Calculated properties

We ran GGA-PBEsol on gallium(III) antimonide and found that its longitudinal sound velocity vl (polycrystalline) is 4.054 km s⁻¹, its isotropic aggregate VS is 2.331 km s⁻¹ and its Debye characteristic temperature from elastic data is 252.2 K. Experiment gives it a longitudinal speed of sound of 4.26 km/s (298 K), a transverse speed of sound of 2.52 km/s and a Debye temperature of 267 K (sphalerite, 298 K). When gallium monoarsenide (at 1.5 gigapascals) is calculated with GW (G₀W₀@LDA), the computed minimum vertical band gap is 1.151 eV. As measured, GaAs (zincblende, F-43m) at ambient pressure has a band gap of 1.43 eV. We ran PET-OMAD-S (machine-learned potential) on rhombohedral YHf₂B₆ in R3̄m and found that its VRH shear modulus G is 192.2 GPa, its Hill Young's modulus EH is 440.9 GPa, its Γ-point frequency of the computational cell's topmost phonon branch is 753.2 cm^-1, its alloy formation enthalpy from the P6/mmm parent compounds YB₂ and HfB₂ is 7.651 meV/atom, its VRH Poisson's ratio is 0.147 and its longitudinal sound velocity vl (polycrystalline) is 7.151 km s⁻¹. We ran GGA-PBEsol on tetragonal In₂GaAs₃ in I4̄m2 and found that its VRH shear modulus G is 30.04 GPa, its Hill Young's modulus EH is 77.10 GPa, its second-order elastic constant C11 is 104.3 GPa, its second-order elastic constant C12 is 26.80 GPa, its second-order elastic constant C13 is 45.95 GPa and its second-order elastic constant C33 is 87.37 GPa.